The (11-20) surface plane of In₂NSb (R3m, no. 160) (7.8 Å thick film) was studied in PBE, where its electron work function equals 4.02 eV.